First-principles data

m-HfO$_{2}$, Sn interstitial, lowest-energy structure on the migration pathway
functional: r2SCAN
remark: not checked against measurements
Ω$_{rel}$ at q = 0: 20.1 Å3

B20 CoSi(001) / 4 atomic planes of rock-salt TiN(001) / B20 CoSi(001) junction, written from the bottom layer up, lattice-matched with 1:2:1 surface cells, strains up to 2.4%, close-packed rows misoriented by 23° at the lower interface and 23° at the upper
functional: r2SCAN
remark: an idealized interface
vertical distance between the facing atomic planes of TiN and the CoSi above it: 2.37 angstrom
shortest N-Si distance across the top TiN/CoSi interface: 1.94 angstrom
shortest N-Co distance across the top TiN/CoSi interface: 1.98 angstrom
shortest Ti-Si distance across the top TiN/CoSi interface: 2.58 angstrom
shortest Ti-Co distance across the top TiN/CoSi interface: 2.53 angstrom

unsupported 5-cation-layer ZrO$_{2}$ (100) slab cleaved from the antipolar Pbca phase, orientation given in the axes of a 10.1 × 5.3 × 5.1 Å cell, both faces clean
functional: HSE06 on r2SCAN+rVV10 geometries
remark: not checked against measurements; it may have no barrier to the lower form; only metastable; the k-mesh can miss a band edge
electron affinity (E$_{vac}$ − bulk E$_{C}$), higher-E$_{vac}$ face: 3.04 eV
χ (bulk CBM, lower-E$_{vac}$ side): 2.94 eV

amorphous In-Ga-Zn oxide (In:Ga:Zn = 1:3:2), In atom (neighbours O at 2.05, 2.06, 2.15, 2.20 and 2.33 Å; nearest metal Ga at 3.17 Å; 5.07 Å from the defect) at an O vacancy (charge +1; the missing O was bonded to 2 Ga and 1 Zn; nearest metals Ga at 1.8 Å, Ga at 1.9 Å, Zn at 2.7 Å, Ga at 3.5 Å and Zn at 3.6 Å)
functional: LAK on r2SCAN geometries
remark: not checked against measurements; a learned potential made the glass; the isotropic part lacks core polarization; this form is never the stable one in HSE06
¹¹⁵In isotropic hyperfine coupling constant: 65.9 MHz
smallest-magnitude principal value of the ¹¹⁵In hyperfine tensor: 61.5 MHz
A$_{mid}$(¹¹⁵In) (hyperfine principal value of intermediate magnitude): 61.9 MHz
largest-magnitude principal value of the ¹¹⁵In hyperfine tensor: 74.4 MHz

gallium zinc oxide (amorphous, 1 Ga per 1 Zn), Ga atom (neighbours O at 1.82, 1.86 and 1.88 Å; H at 1.57 Å; nearest metal Zn at 3.04 Å; 1.57 Å from the defect) at interstitial H (charge -1; as H on metal; nearest metals Ga at 1.6 Å, Ga at 2.2 Å, Ga at 3.0 Å, Zn at 3.1 Å and Zn at 3.3 Å)
functional: r2SCAN
remark: such values missed their lab check; a learned potential made the glass; usually not the lowest form at this charge
⁷¹Ga quadrupole coupling constant (C_Q): 13.3 MHz
quadrupolar asymmetry: 0.46

hydroxylated wurtzite ZnO(0001), with 5.6 bridging OH per nm², reaction O-H* + Sn(iPr)(NMe2)3 → O-Sn(iPr)(NMe2)2* + HNMe2 (first ligand exchange), 1.08 nm² cell
functional: RPBE//r2SCAN+rVV10
remark: not checked against measurements; the polar slab has an unscreened field
E$_{ads}$ before reaction (negative = bound): 0.65 eV
energy change on going from the separated reactants to the separated products: -0.29 eV
E$_{rxn}$ at the most stable site found (separated products vs. separated reactants): 0.14 eV
reaction energy from separated reactants to adsorbed products, before desorption: 0.17 eV
desorption energy of the volatile product: -0.45 eV

Si(100)-(2×1):H with one H per dimer atom, SiH2I2 adsorbed, A = 1.18 nm² per cell
functional: r2SCAN+rVV10
remark: not checked against measurements
molecular ΔE$_{ads}$ (negative for binding): -0.37 eV

polar o-HfO$_{2}$ co-doped on the cation sublattice with La (3.12%) and Nb (3.12%), fully relaxed, single Hf$_{30}$LaNbO$_{64}$ SQS
functional: HSE06
remark: not checked against measurements
a-axis length: 5.262 angstrom
b-axis length: 5.051 angstrom
c lattice parameter: 5.079 angstrom

H⁺ fragment ion production via e⁻ + GeH$_{2}$ → GeH + H⁺ + 2e⁻ in the gas phase
functional: r2SCAN-D4//ωB97X-D3(BJ)
remark: not checked against measurements
0 K thermochemical limit for the reaction: 16.45 eV

O/Ge(100)-(2×1) (atomic adsorption, each dimer precovered with one SH and one H, all SH on one side of the row), adsorbate surface density 0.78 × 10¹⁸ m⁻²
functional: r2SCAN+rVV10
remark: a bond of the surface opens
shortest interfacial O-Ge bond, adsorbate O to substrate Ge: 1.79 angstrom

Ti_Co defect 0.9 Å beneath the Co/Si-terminated (100) surface of CoSi
functional: BEEF-vdW on rescaled rev-vdW-DF2 geometries
remark: the same calculation in rev-vdW-DF2 missed its lab check on pure metals
energy of segregation from the corresponding site 4.3 Å deep to this site (negative if favorable): -1.28 eV

c-BAs, H interstitial
functional: DD-RSH-CAM
remark: not checked against measurements
E(+/0) - E$_{VBM}$: 0.72 eV
donor ionization energy (+/0): 1.07 eV
acceptor ionization energy (0/-): 0.97 eV
E$_{CBM}$ - E(0/-): 0.82 eV

In + Lu system (two neutral atoms in free space), lowest-energy electronic solution found
functional: scalar-relativistic r2SCAN
ε$_{HOMO}$(R = 0.4 Å): -4.17 eV
ε$_{HOMO}$(R = 0.45 Å): -4.35 eV
ε$_{HOMO}$(R = 0.5 Å): -3.42 eV
ε$_{HOMO}$(R = 0.6 Å): -3.75 eV
ε$_{HOMO}$(R = 0.7 Å): -4.29 eV
ε$_{HOMO}$(R = 0.8 Å): -4.14 eV

ordered Hf$_{0.5}$Zr$_{0.5}$O$_{2}$ in Pc, monoclinic, oxygen divacancy (Vac$_{\mathrm{O}}$–Vac$_{\mathrm{O}}$), polar orthorhombic phase, Hf and Zr in alternate (001) planes, charge +1, spin 1/2, on the O site with 1 Hf and 2 Zr at a mean 2.11 Å and the O site with 2 Hf and 2 Zr at a mean 2.19 Å, about C1 symmetry, nucleus: O with 2 Zr at 2.06 to 2.13 Å and 1 Hf at 2.15 Å, 2.13 Å from the atom with the most spin
functional: r2SCAN on HSE06 geometries
remark: in a test radical the isotropic part was over 25% off the all-electron value
isotropic ¹⁷O hyperfine constant A$_{iso}$: -9.15 MHz
axial component of the ¹⁷O hyperfine tensor, (A∥ − A$_{iso}$)/2: -3.14 MHz

tetragonal (P42/nmc) ZrO$_{2}$ co-doped with Gd on 3.12% and Sc on 3.12% of the cation sites, with compensating vacancies on 1.56% of the O sites, fully relaxed, single Zr$_{30}$GdScO$_{63}$ SQS
functional: r2SCAN+rVV10
mean Born charge of gadolinium: 4.06 e
mean Born charge of zirconium: 5.43 e
mean Born charge of scandium: 3.92 e
mean Born charge of oxygen: -2.71 e

a shorted capacitor of wurtzite AlN (0001) between Nb(110) electrodes, 8 cation planes thick, bcc Nb strained to fit the film, abrupt single-domain model, at the interface that the polarization points away from
functional: r2SCAN+rVV10
remark: not checked against measurements
N(film)–Nb(electrode) contacts per unit interface area: 16.5 per nm²
min. contact length (film N to electrode Nb): 2.11 angstrom
interatomic distance averaged over N(film)···Nb(electrode) contacts: 2.31 angstrom
Al(film)–Nb(electrode) contacts per unit interface area: 34.5 per nm²
min. contact length (film Al to electrode Nb): 2.84 angstrom
interatomic distance averaged over Al(film)···Nb(electrode) contacts: 3.16 angstrom